With rev-vdW-DF2, we obtain for TiTaSi2 (P-6m2) a near-Fermi-level density of states (DOS, window half-width ≈ 0.2 eV) of 0.446 states/eV per atom and an average Fermi velocity of 6.242 10⁵ m/s. With r²SCAN, we obtain for trigonal HfSi2CGe2 (P3m1) a near-Fermi-level density of states (DOS, window half-width ≈ 0.2 eV) of 0.096 states/eV per atom. With WC, we obtain for YFe2Si2 (I4/mmm) (+2% biaxial strain in the (001) plane) a near-Fermi-level density of states (DOS, window half-width ≈ 0.2 eV) of 0.801 states/eV per atom. Calculations on hexagonal ReB2 (-2% uniaxial deformation along [1-100]) with GGA-PBEsol yield a near-Fermi-level density of states (DOS, window half-width ≈ 0.2 eV) of 0.215 states/eV per atom, a strain energy Es of 7.480 meV atom⁻¹ and a uniaxial stress σ (positive in tension) of -13.12 GPa. Calculations on trigonal Ru-Co-Ni-Al compound RuCoNiAl6 (P3m1) with GGA-PBE yield a near-Fermi-level density of states (DOS, window half-width ≈ 0.2 eV) of 0.516 states/eV per atom. Calculations on trigonal MnGeN2 (P3m1) (ε_biax = +2% in the (0001) plane) with LAK (remark: not the ground state) yield a near-Fermi-level density of states (DOS, window half-width ≈ 0.2 eV) of 0.247 states/eV per atom, an average Fermi velocity of 2.801 10⁵ m/s, a spin polarisation in the vicinity of the Fermi level of -17.59 % and a largest on-site spin moment of 4.160 Bohr magnetons. In experiments on unstrained MnGeN2 (phase not stated), the ordered moment is 4.8 μB (for Mn, 4.2 K). Calculations on trigonal AlTiO3 (aluminum titanium oxide) (P3m1) (at 4.5 GPa) with GGA-PBEsol yield a near-Fermi-level density of states (DOS, window half-width ≈ 0.2 eV) of 0.219 states/eV per atom, a spin polarisation in the vicinity of the Fermi level of 82.65 % and a largest on-site spin moment of 0.809 Bohr magnetons. With WC, we obtain for L12 TiPd3 (Pm-3m) (remark: doubtful) a near-Fermi-level density of states (DOS, window half-width ≈ 0.2 eV) of 0.328 states/eV per atom. With PW91, we obtain for Ti2InC MAX phase (at 12 GPa) a near-Fermi-level density of states (DOS, window half-width ≈ 0.2 eV) of 0.309 states/eV per atom. Calculations on rhombohedral Cr3MnSi4 (chromium manganese silicide) (R3) with LAK yield a near-Fermi-level density of states (DOS, window half-width ≈ 0.2 eV) of 0.514 states/eV per atom and a spin polarisation in the vicinity of the Fermi level of 23.46 %. With GGA-PBEsol, we obtain for rutile-type IrO2 (ε_biax = +1.5% in the (001) plane) a near-Fermi-level density of states (DOS, window half-width ≈ 0.2 eV) of 0.499 states/eV per atom, a strain energy Es of 6.362 meV atom⁻¹ and an average in-plane stress (σxx + σyy)/2 (tensile > 0) of 6.562 GPa. Calculations on Pt3Ag (Pm-3m) (on the lattice of Pt3Zn) with GGA-PBEsol (remark: doubtful) yield a near-Fermi-level density of states (DOS, window half-width ≈ 0.2 eV) of 0.842 states/eV per atom. Calculations on orthorhombic Nb-W-Mo compound Nb3W2Mo2 (Fmm2) (ε_biax = +0.75% in the (001) plane) with LDA yield a near-Fermi-level density of states (DOS, window half-width ≈ 0.2 eV) of 0.668 states/eV per atom. With r²SCAN, we obtain for cubic RbSe4I (F-43m) a near-Fermi-level density of states (DOS, window half-width ≈ 0.2 eV) of 1.648 states/eV per atom. Calculations on rock-salt InSb (Fm-3m) with AM05 yield a near-Fermi-level density of states (DOS, window half-width ≈ 0.2 eV) of 0.625 states/eV per atom and an average Fermi velocity of 10.06 10⁵ m/s. With GGA-PBEsol, we obtain for trigonal HfZrTiN3 (hafnium zirconium titanium nitride) (P3m1) a near-Fermi-level density of states (DOS, window half-width ≈ 0.2 eV) of 0.353 states/eV per atom. With GGA-PBEsol, we obtain for orthorhombic IrNiGeSi (Pmc21) (+3.6% uniaxial deformation along [001], cell otherwise fixed) a near-Fermi-level density of states (DOS, window half-width ≈ 0.2 eV) of 0.355 states/eV per atom and a uniaxial stress σ (positive in tension) of 11.13 GPa. Calculations on Sn3Ge2C (P3m1) (-2.4% biaxial strain in the (0001) plane) with PBEsol+SOC yield a near-Fermi-level density of states (DOS, window half-width ≈ 0.2 eV) of 0.296 states/eV per atom. With PBE+D3(BJ), we obtain for trigonal Nb2S2SeTe (P3m1) a near-Fermi-level density of states (DOS, window half-width ≈ 0.2 eV) of 1.048 states/eV per atom. Calculations on FeCo2NiB4 (Pm) (+2% biaxial strain in the (010) plane, other dimensions held) with MS2 (remark: doubtful) yield a near-Fermi-level density of states (DOS, window half-width ≈ 0.2 eV) of 0.260 states/eV per atom. With r²SCAN+rVV10, we obtain for B1-MoN (Fm-3m) a near-Fermi-level density of states (DOS, window half-width ≈ 0.2 eV) of 0.800 states/eV per atom and an average Fermi velocity of 6.252 10⁵ m/s. With rev-vdW-DF2, we obtain for trigonal TaPtSe2Te2 (P3m1) a near-Fermi-level density of states (DOS, window half-width ≈ 0.2 eV) of 0.489 states/eV per atom. With GGA-PBE, we obtain for 1T-PdTe2 ((0001) in-plane biaxial strain of +1.6%, no out-of-plane cell relaxation) a near-Fermi-level density of states (DOS, window half-width ≈ 0.2 eV) of 0.486 states/eV per atom, an average Fermi velocity of 6.272 10⁵ m/s, a strain energy Es of 5.786 meV atom⁻¹ and an average in-plane stress (σxx + σyy)/2 (tensile > 0) of 2.194 GPa. With r²SCAN, we obtain for orthorhombic WMoN2 (tungsten molybdenum nitride) (Pmm2) (+1.5% uniaxial deformation along [100]) a near-Fermi-level density of states (DOS, window half-width ≈ 0.2 eV) of 0.518 states/eV per atom, an average Fermi velocity of 5.534 10⁵ m/s, a strain energy Es of 3.624 meV atom⁻¹ and a uniaxial stress σ (positive in tension) of 7.725 GPa.